We ran r2SCAN+rVV10 on an SnS-type monolayer of GeS in its polar form (doped by two symmetric gates, carriers at 300 K, atoms held fixed) (remark: not checked against measurements; rough if the carriers fill a light pocket) and found that its Fermi level minus the valence band maximum with 10×10¹³ holes per cm² is -210 meV, its Fermi level minus the valence band maximum with 3×10¹³ holes per cm² is -67 meV, its Fermi level minus the valence band maximum with 1×10¹³ holes per cm² is -11 meV, its Fermi level minus the conduction band minimum with 1×10¹³ electrons per cm² is 9 meV and its Fermi level minus the conduction band minimum with 3×10¹³ electrons per cm² is 80 meV.